First-principles data

atomic H adsorbed on Mo(110), with half a layer of O in threefold hollows (2×1), adsorbate density 0.89 nm^-2 by vdW-DF2 → shortest bond length between an H atom of the adsorbate and an Mo atom of the surface 1.89 angstrom